DFT results

Crystal; Case; Functional; Remark; Binding energy (positive if bound) relative to 2 separate atoms of interstitial F 5.1 Å into the Al0.25Ga0.75N (Fermi level at the VBM of Al0.25Ga0.75N) [eV]
an N vacancy with added 2 F near the interface of Al2O3 on Al0.25Ga0.75N(0001); 1.5 Å into the Al0.25Ga0.75N from interface 1, the Ga face, (0001), of Al0.25Ga0.75N against Al2O3; HSE06; "one site in one model; the defect moves or rebonds away from this site; a lower state of another sort isn't counted; includes a wider rearrangement of the stack; not checked against measurements"; 7.61